First-principles data

PdAs2 deposited on AlN(000-1)
functional: r2SCAN
interface energy: 2.25 J/m²

Sc5Si3 deposited on Si(110), with segregated W
functional: r²SCAN with HSE06 band edges
remark: this method failed its lab check
electron barrier: 0.21 eV
hole barrier: 0.91 eV

PtS2(0001) on a BaAu2O4(100) substrate
functional: r²SCAN+rVV10
work of separation: 1.10 J/m²
shortest distance across: 1.56 Å
interface dipole: 0.52 eV

Pm-3m BaNbO3(100) on I4/mcm CsN3(110)
functional: r²SCAN+rVV10 with HSE06 band edges
remark: this method failed a lab check: a barrier's change between two metals on one substrate
electron barrier: 0.87 eV
hole barrier: 4.54 eV

Ir in place of Ni at the interface of NiSi2(001) on Si(001), 1.69×10¹⁴ per cm²
functional: HSE06
remark: an idealized interface; the same calculation in r2SCAN failed its lab check
electron barrier: 0.35 eV
hole barrier: 0.80 eV

Mo(110) on a Ni3P(110) substrate
functional: r²SCAN+rVV10
work of separation: 4.03 J/m²
shortest distance across: 2.38 Å
contact potential: -0.09 eV

CrB(010)/Ge(100) contact
functional: r²SCAN+rVV10 with HSE06 band edges
remark: this method failed a lab check: a barrier's change between two metals on one substrate
electron barrier: 0.45 eV
hole barrier: 0.22 eV

ScS(100) on a Cu2SiS3(010) substrate
functional: r²SCAN+rVV10
shortest distance across: 2.55 Å
interface dipole: -2.09 eV